| Formula | Symmetry | Case | Functional | Remark | Result |
|---|---|---|---|---|---|
| Zr3Pt3ZnAl2 | Amm2, no. 38 | (010) face, t_film = 12.2 Å | DFT (r2SCAN) | - | surface energy γ 2.14 J m⁻² |
| BaAuSn | P6_3/mmc, no. 194 | (11-20) face, t_film = 4.7 Å | DFT (r2SCAN) | - | mean nearest-neighbour (NN) spacing 2.911 angstrom; vertical distance between the film's topmost and bottommost nuclei 3.336 angstrom; shortest nearest-neighbor distance 2.682 angstrom |
| SnSi7Ge8 | P-42m | - | GFN1-xTB (tight binding) | - | calculated maximum gap around the Fermi energy 0.362 eV; calculated HOMO-LUMO gap 0.362 eV |
| PbGe2F6 | C2/m | - | DFT (r2SCAN) | - | electron band mass 0.79 m0 |
| Pt3Cu2In | Cmmm, no. 65 | (010) face, t_film = 18.1 Å | DFT (r2SCAN) | - | vacuum work function 4.78 eV |
| BaFeRhAs2 | I-4m2, no. 119 | neutral iron vacancy, vs. pure elements, 25 atoms/cell | DFT-PBEsol | - | defect formation enthalpy ΔHf 0.83 eV |
| LaGa2Ge2 | P-3m1, no. 164 | - | DFT-PBEsol | - | enthalpy of formation -0.46 eV atom⁻¹ |
| MgCd3Zn2Te3Se3 | Cm, no. 8 | - | hybrid DFT (HSE06) | - | enthalpy of formation -0.75 eV atom⁻¹ |
| HfZr2SnO8 | P-42m, no. 111 | - | DFT (r2SCAN) | - | incompressibility 231 GPa |
| Cr8Rh | I4/mmm, no. 139 | neutral chromium vacancy (8-fold site), cell size N_atoms = 27 | DFT (r2SCAN) | - | average outward breathing displacement of the defect's nearest neighbours 0.000 angstrom; largest host-atom relaxation distance 0.042 angstrom |
| Ta3TiP4 | C2, no. 5 | - | DFT (r2SCAN) | - | atomic volume 15.7 Å³/atom |
| trivanadium tetrasulfide (V3S4) | P6_3/m, no. 176 | sulfur-site iodine (4-fold site), 1 of 16 replaced | DFT (r2SCAN) | - | substitution energy E_sub 1.60 eV |
| Cu3SbSe4 | P-43m, no. 215 | selenium-site phosphorus, 1 of 16 replaced | r²SCAN+SOC | - | density of electronic states g(E) within roughly 0.4 eV on either side of the Fermi level 0.421 states/eV per atom |
| iridium diphosphide (IrP2) | P2_1/c, no. 14 | - | evGW0@r²SCAN | - | absorption edge at α = 10 μm⁻¹ 2.429 eV; reflectivity at 589 nm 39.05 %; refractive index at a wavelength of 589 nm 4.330; extinction coefficient at 589 nm 0.059; refractive index at a wavelength of 193 nm 2.377; extinction coefficient at 193 nm 2.703 |
| Cu4GaTe5 | R3m, no. 160 | (11-20) face, t_film = 8.3 Å | DFT-PBEsol | - | calculated E_gap 0.00 eV |
| Hf2Fe3Sn | P6_3/mmc, no. 194 | neutral hafnium vacancy, vs. pure elements, 36 atoms/cell | r²SCAN+rVV10 | doubtful: it includes the strain energy of another functional's geometry | defect formation enthalpy ΔHf 3.39 eV |